Simulation summary

* polar o-phase (Pca21) HfO2 (111) film with 8 layers of metal ions and vacuum on both sides, polar c axis, bare surfaces: r2SCAN+rVV10 (remark: not checked against measurements; rough; far above the gap, so probably not the lowest triplet) energy of a triplet state above the singlet 4.7 eV
* polar o-phase (Pca21) ZrO2 (100) film with 6 layers of metal ions and vacuum on both sides, peroxide-type oxygen adsorption on both sides, 1 O per side per 26 Å² cell, polar c-axis: r2SCAN+rVV10 (remark: not checked against measurements; only metastable; rough) energy of a triplet state above the singlet 4.1 eV